Computed values

Q: What does PBEsol ΔSCF on r2SCAN+rVV10 geometries give for a surface N atom (bonded to 2 H and Si, and to Mg of the adsorbate; 0.8 Å below the adsorbate-free surface's top heavy atom; one of 2 alike) beside intact adsorbed MgCp2 on amorphous Si3N4 with 4.3 NH2 and 4.3 NH per nm² (coverage 0.86 per nm²) (remark: its lab check passed, but had no case like this; one small patch, and a learned potential made the glass; the surface is metastable, as it has a lower form; partly dissociated, with a bond stretched by over 18%)?
A: The N 1s binding energy (referenced to the vacuum level of the adsorbate-free surface, calibrated to one measured line) is 402.58 eV and the N 1s core-level shift with respect to the substrate line is 1.41 eV.

Task: estimate the PBEsol ΔSCF on r2SCAN+rVV10 geometries result for an N atom (in a molecule with no bond to the surface; bonded to 3 C; accepting an H bond from O) of intact adsorbed NMe3 on α-cristobalite SiO2(101) with 4.9 single silanols per nm² (coverage 0.61 per nm²) (remark: its lab check passed, but had no case like this).
Answer: N 1s binding energy (referenced to the vacuum level of the adsorbate-free surface, calibrated to one measured line) 405.75 eV